Calculated properties

Task: estimate the PBE result for PbFCl-type LaSF.
Answer: shear modulus 42 GPa and tensile modulus 109 GPa

Task: estimate the PBE result for TaLaO4 (Cmcm).
Answer: shear modulus 63.3 GPa and tensile modulus 164 GPa

Task: estimate the r2SCAN+rVV10 result for NbTlF6 (R-3).
Answer: shear modulus 12 GPa and tensile modulus 30 GPa

Task: estimate the r2SCAN result for IrHf2B2 (P4/mbm).
Answer: shear modulus 176 GPa and tensile modulus 427 GPa